Simulation summary

Crystal & Space group & Functional & Remark & Highest Γ-point phonon frequency [cm⁻¹] \\
\hline
Sr₂NbO₄ & I4/mmm & DFT-r2SCAN & without LO-TO splitting & 626 \\